Simulation summary

## Sn-decorated Σ5 (310)[001] symmetric tilt grain boundary in bcc W, substituting for W, 6.3 solute atoms per nm²
DFT-r2SCAN results
remark: the solute changed the boundary's structure
closest Sn-W approach: 2.67 Å
nearest-neighbour Sn–Sn spacing (minimum): 3.17 Å
Bader-analysis charge state of the tin solute (negative = electrons gained): -0.06 e
additional expansion perpendicular to the boundary plane vs. the clean boundary: 0.27 Å